DFT results

Task: estimate the r2SCAN+D3(BJ) result for Mg2Sc2MoWO8 (C2/m) (remark: not the ground state; doubtful).
Answer: hole mass (harmonic mean over directions) 1.562 m_e

Task: estimate the r2SCAN result for Sr2ZrPbO6 (Pm) (remark: doubtful).
Answer: hole mass (harmonic mean over directions) 2.169 m_e

Task: estimate the TM result for K4Na4SOSe2 (I4mm) (remark: doubtful: the cell isn't fully relaxed).
Answer: hole mass (harmonic mean over directions) 1.957 m_e

Task: estimate the LMBJ result for NbRhPb (F-43m).
Answer: hole mass (harmonic mean over directions) 0.428 m_e

Task: estimate the PBEsol result for SrPbBr4 (P4/mmm) (remark: doubtful).
Answer: hole mass (harmonic mean over directions) 0.956 m_e

Q: What does r2SCAN give for Cs2Cd2SnTe4 (C2/m)?
A: The hole mass (harmonic mean over directions) is 0.843 m_e.

Q: What does r2SCAN give for Li2YLuS4 (I-4m2)?
A: The hole mass (harmonic mean over directions) is 0.593 m_e, the highest zone-centre vibration of the computed cell is 307.6 cm⁻¹ and the energy of mixing from LiLuS2 and LiYS2 in the I41/amd structure is 2.506 meV/atom.

Task: estimate the mBEEF result for TiMnRhSn (F-43m).
Answer: hole mass (harmonic mean over directions) 0.401 m_e